First-principles data

- monoclinic HfO2 (P21/c), Mo_i center, net spin 0 μB at charge +6 and 1 μB at charge +5: DFT-HSE06 (remark: an unsure charge correction; the host also self-traps holes; such barriers missed their lab check, and real ones can be far lower) classical hole-capture energy barrier from the crossing of the configuration-coordinate curves, initial charge +5 0.10 eV, Eb (Marcus), hole capture, q = +5 0.10 eV
- GaN(10-10), with one NH2 on each top Ga and one H on each top N: HSE06 ΔSCF on r2SCAN+rVV10 geometries (remark: its lab check passed, but had no case like this; its calibration, in a metal, may not carry over) interior Ga 2p3/2 XPS peak position (ca. 6 Å deep) on a vacuum-referenced binding-energy scale calibrated with one measured line 1121.10 eV
- a-In–Ga–Zn–O with cation ratio In:Ga:Zn = 1:3:6, O atom (bonded to 2 In and 2 Zn at 2.01 to 2.23 Å), defect-free, quenched sample 1: HSE06 on r2SCAN geometries (remark: such values missed their lab check; a learned potential made the glass) electric quadrupole coupling constant C_Q of the O-17 nucleus 3.44 MHz
- Al7InN8 (Cm), W_i center, an ordered alloy: r2SCAN with HSE06 band edges (remark: a lower state may be missing; spin-orbit coupling matters here, and is left out; less sure for a partly filled d or f shell; the host's gap may be too narrow) ε(2+/+) − Ev 2.96 eV, Ec − ε(2+/+) 1.57 eV, ε(+/0) − Ev 4.17 eV, Ec − ε(+/0) 0.36 eV
- SiH3F* dissociation to SiH3* + F* at the (111) surface of iridium: optB88-vdW//rev-vdW-DF2 (remark: the same calculation in rev-vdW-DF2 missed its lab check; it probably has a faster way to split; only an estimate, as no saddle converged; a reactant or product has no intact minimum) apparent activation energy relative to the gas-phase reactant 0.06 eV
- MoP (P-6m2), H trapped at a vacancy of Mo, H next to 2 Mo: DFT-r2SCAN (remark: not checked against measurements) ZPE-uncorrected E_bind(H_i–vacancy) with attraction taken as positive 0.50 eV, interstitial H–vacancy binding energy including zero-point energy (positive = attractive) 0.52 eV
- wurtzite OZn (P63mc), (N_O + Al_Zn) complex, charge 0: DFT-r2SCAN (remark: such values missed their lab check) O 1s binding-energy shift from the defect-free crystal in the initial-state approximation (average of 3 atoms 2.3 Å from the defect center) 0.29 eV, initial-state ΔBE(O 1s) vs. defect-free crystal (single atom at r = 3.1 Å from defect center) -0.13 eV
- single Cl-for-O substitution in amorphous-phase Ga2O3: HSE06 (relaxed in HSE06) (remark: a learned potential made the glass; not checked against measurements) standard deviation of the (+1/-1) charge transition level over sites 0.20 eV
- SiH2Cl on Co/Si-terminated CoSi(100) at an initial Co adatom coverage of 20.5 × 10¹⁴ cm⁻², 1.17 nm² cell: optB88-vdW//rev-vdW-DF2 (remark: the same calculation in rev-vdW-DF2 missed its lab check on clean surfaces; an adsorbed state may be short-lived) E_form (ref. SiH4(g), HCl(g), H2(g)) -2.82 eV, ΔE_ads relative to the clean surface (positive = weaker adsorption) -0.70 eV
- β-N4Si3, Cd_Si center, in its lowest form at each charge: DFT-HSE06 (remark: the supercell may bias an open shell's anisotropy; not checked against measurements) biaxial strain coefficient of the formation energy ((001) plane, tensile strain positive) in charge state -1, Fermi energy at the valence-band maximum -390 meV/%, strain derivative of the defect formation energy for uniaxial stress along [100] (tensile strain positive), charge state -1, EF at the VBM, minimum over defect orientations -161 meV/%, maximum strain derivative of the defect formation energy over orientations, uniaxial tension along [100], charge state -1, Fermi level at the VBM -33 meV/%
- bare (0001) surface of α-Al2O3, N atom (bonded to 2 C and Zr) of intact adsorbed ZrCp(NMe2)3, coverage 0.73 per nm²: r2SCAN ΔSCF on r2SCAN+rVV10 geometries (remark: its lab check passed, but had no case like this; partly dissociated, with a bond stretched by over 18%; at best metastable, as a reacted form is lower) N 1s XPS peak position on a binding-energy scale zeroed at the adsorbate-free surface's vacuum level and calibrated with one measured line 402.86 eV
- monoclinic (P21/c) ZrO2 with La on 3.12% of the cation sites and Cl on 1.56% of the anion sites, stress-free, one quasi-random Zr31LaO63Cl cell: r2SCAN+rVV10 (remark: not checked against measurements) Hill-averaged bulk modulus 164 GPa, G_VRH 91 GPa
- phosphorus-doped oxide (PSG) with 1 P per 8 Si (Si32P4O74 cell), reaction P=O + NH3 → P(NH2)-OH of one molecule with one P=O bond, at one 1.45 Å bond picked for a low transition state, with the attacked P bonded to 4 O, and the double bond's O to 1 P: transition-state theory on r2SCAN+rVV10 (remark: not checked against measurements; the glass is a bond-switching model; other bonds change too; no tunnelling or back reaction) lg r at 400 °C (reaction frequency r per bond in s⁻¹, gas uptake equilibrated at 1 bar) -3.4, lg r at 900 °C (reaction frequency r per bond in s⁻¹, gas uptake equilibrated at 1 bar) 0.3
- tetragonal (P42/nmc) HfO2:Mg with Mg at a cation-site fraction of 6.25% and compensating V_O at an O-site fraction of 3.12%, stress-free, one quasi-random Hf30Mg2O62 cell: HSE06 on r2SCAN+rVV10 geometries (remark: not checked against measurements; the tetragonal cell is distorted, and is tetragonal only on average) calculated energy gap (counting any defect levels) 6.04 eV
- amorphous SiO2 with 4.1 OH groups/nm², C atom (bonded to 3 H and In; C-In 2.16 Å) of intact adsorbed InMe3, coverage 0.69 per nm²: r2SCAN ΔSCF on r2SCAN+rVV10 geometries (remark: not checked against measurements; one small patch, and a learned potential made the glass; the surface is metastable, as it has a lower form) C 1s binding energy shift with respect to C bound to 3 H and one In in gaseous trimethylindium -0.70 eV, initial-state part of the C 1s shift (relative to C bonded to 3 H and In in gaseous InMe3) -0.08 eV, final-state (screening) part of the C 1s shift (relative to C bonded to 3 H and In in gaseous InMe3) -0.62 eV
- B6Os8Y3 (Fmmm), r2SCAN structure, axes a < b < c: DFT-r2SCAN Fermi velocity averaged over the Fermi surface 2.98 ×10⁵ m/s